Calculated properties

Compound; System; Functional; Remark; Coverage-induced change in adsorption energy from the clean surface (positive if weaker) [eV]
Ir(C₂H₄)₂(acac) adsorbate on Ir(111) in the presence of 5.0 pre-adsorbed C₂H₅ per nm²; 1.61 nm² cell, acac: acetylacetonate; r2SCAN+rVV10//rev-vdW-DF2; "the same calculation in rev-vdW-DF2 missed its lab check on clean surfaces; it may split as it lands; it binds differently on the clean surface"; 2.16
SiH₂I₂ on Co/Si-terminated CoSi(100) in the presence of preadsorbed chlorine (8.5 × 10¹⁴ atoms/cm²); 1.17 nm² cell; optB88-vdW//rev-vdW-DF2; "the same calculation in rev-vdW-DF2 missed its lab check on clean surfaces; the surface itself rearranges; it may split as it lands; an adsorbate has partly split; an adsorbed state may be short-lived; it binds differently on the clean surface"; 1.83
SiH3SiH2SiH2 adsorbed on Si-terminated CoSi2(111) precovered with 1.8 PF3 per nm²; 1.12 nm² cell; RPBE//rev-vdW-DF2; "the same calculation in rev-vdW-DF2 missed its lab check on clean surfaces; a pose with a barely broken bond is lower; an adsorbed state may be short-lived"; 0.12
TiI₄ adsorbate on the Si termination of TiSi₂(111) (C54 structure) with an existing iodine adlayer of 5.9 atoms nm⁻²; 1.36 nm² cell; optB88-vdW//rev-vdW-DF2; "the same calculation in rev-vdW-DF2 missed its lab check on clean surfaces; an adsorbed state may be short-lived; the layer has a lower arrangement that the search missed; it binds differently on the clean surface"; 0.64
HCHO adsorbed on Ru(0001) precovered with 1.9 (Cp) per nm²; 1.59 nm² cell; optB88-vdW//rev-vdW-DF2; "the same calculation in rev-vdW-DF2 missed its lab check on clean surfaces; the clean surface's cell may differ in width"; 0.05
Al(CH₃)₂Cl adsorbed on the mixed aluminum/scandium-terminated (111) face of Al₃Sc already covered with 8.6 CH₃ species per square nanometer; 1.16 nm² cell; optB88-vdW//rev-vdW-DF2; "the same calculation in rev-vdW-DF2 missed its lab check on clean surfaces; an adsorbed state may be short-lived; it binds differently on the clean surface"; 0.67
SiF adsorbed on the Cl-precovered (4.8 nm⁻²), Si-terminated (112) surface of tetragonal WSi₂; 1.24 nm² cell; RPBE//rev-vdW-DF2; "the same calculation in rev-vdW-DF2 missed its lab check on clean surfaces; the surface itself rearranges"; 0.03
atomic H adsorbed on Si-terminated tetragonal MoSi₂(112) precovered with 7.3 H per nm²; 1.65 nm² cell; optB88-vdW//rev-vdW-DF2; "the same calculation in rev-vdW-DF2 missed its lab check on clean surfaces; the clean surface's cell may differ in width"; 0.28
Al(CH₃)₂Cl on Al₃Ti(110) with Al termination and an I precoverage of 6.4 per nm²; 1.4 nm² cell; rev-vdW-DF2; "this method missed its lab check on clean surfaces; the surface itself rearranges; the layer rearranges into a lower form than its reference; an adsorbed state may be short-lived; an adsorbate has partly split; it binds differently on the clean surface"; 0.53
N₂H₄(ad) on a Rh(111) slab preloaded with 1.9 C5H4Et groups per nm²; 1.57 nm² cell; RPBE//rev-vdW-DF2; "the same calculation in rev-vdW-DF2 missed its lab check on clean surfaces; the clean surface's cell may differ in width"; 0.00
SiH₃N(CH₃)₂* on N(CH₃)₂-precovered Ni-terminated δ-Ni₂Si(100) (cell axes ordered b < a < c, 3.8 N(CH₃)₂ per nm²); 1.05 nm² cell; rev-vdW-DF2; "this method missed its lab check on clean surfaces; the surface itself rearranges; the layer rearranges into a higher form than its reference, and a lower one may exist; an adsorbed state may be short-lived; it may split as it lands"; 0.92
NH2 adsorbed on Mo(110) precovered with 2.3 acac per nm²; 1.75 nm² cell, acac: acetylacetonate; RPBE//rev-vdW-DF2; "the same calculation in rev-vdW-DF2 missed its lab check on clean surfaces; the layer rearranges into a lower form than its reference; the clean surface's cell may differ in width"; 0.30